First-principles data

Calculations on interstitial H near the HfSiO4/Si(001) interface (3.7 Å deep in the Si from interface 1, upper Si(001) surface facing HfSiO4, bonds to 2 Si at charge +1 vs. 1 Si at charge -1) with HSE06 (remark: one site in one model; one charge is only metastable; its depth differs with its charge; this method missed its lab check) yield a transition level above valence band of Si (0/-1) of -0.02 eV, a transition level below conduction band of Si (0/-1) of 1.15 eV, a transition level above valence band of amorphous HfSiO4 (0/-1) of 2.77 eV and a transition level below conduction band of amorphous HfSiO4 (0/-1) of 3.13 eV.
Calculations on an O vacancy with added 2 H near the interface of SiO2 on Si(001) (model 3) (5.6 angstroms inside the SiO2 (amorphous) from interface 1) with r2SCAN (remark: one site in one model; one charge is only metastable; the passivant doesn't stay bonded at the defect; includes a wider rearrangement of the stack; its depth differs with its charge; the same calculation in HSE06 missed its lab check) yield a transition level above valence band of Si (+2/0) of -1.71 eV.